DFT results

Calculations on MoCr3B4 in Pm with MGGAC yield an electronic density of states near the Fermi level (within about 0.2 eV) of 0.664 states/eV per atom.
Calculations on Hf$_3$Zr$_3$Ge$_2$Si in No. 189 with r²SCAN yield an electronic density of states near the Fermi level (within about 0.2 eV) of 0.444 states/eV per atom.
Calculations on KSn$_2$As$_2$ in No. 166 with LDA yield an electronic density of states near the Fermi level (within about 0.2 eV) of 0.354 states/eV per atom.
With r²SCAN, we obtain for rock-salt TiC in Fm-3m (-0.5% uniaxial strain along [110]) an electronic density of states near the Fermi level (within about 0.2 eV) of 0.126 states/eV per atom, a ΔE vs. the undeformed cell of 0.360 meV atom⁻¹ and a σ$_{uniaxial}$ (tensile > 0) of -2.229 GPa.
Calculations on Ca5Pb4Al in P4/mmm (at 1 GPa) with PBEsol yield an electronic density of states near the Fermi level (within about 0.2 eV) of 0.384 states/eV per atom.
Calculations on EuPd in No. 63 with optPBE-vdW (remark: doubtful: the average over energy may be far from the value at the Fermi level itself, and can even change the other way) yield an electronic density of states near the Fermi level (within about 0.2 eV) of 4.671 states/eV per atom.
Calculations on MnFe$_3$CoNi$_3$ in No. 44 with PBEsol yield an electronic density of states near the Fermi level (within about 0.2 eV) of 1.246 states/eV per atom, a spin polarization near E$_F$ of 19.32 % and a largest atomic spin magnetic moment of 2.509 μB.
With HSE06, we obtain for Ta2Nb3Ag in Cmmm an electronic density of states near the Fermi level (within about 0.2 eV) of 0.836 states/eV per atom, a G$_{VRH}$ of 54.00 GPa, a Young's modulus E in the Hill approximation of 146.6 GPa, a ν$_H$ of 0.357, a speed of sound (longitudinal, polycrystalline) of 4.580 km/s and a shear sound speed (polycrystalline) of 2.157 km/s.